DFT results

[r2SCAN] Ca4Pu3RuN8 (space group R-3m): magnetic polarization J = 0.52 T, P(EF) = 100 %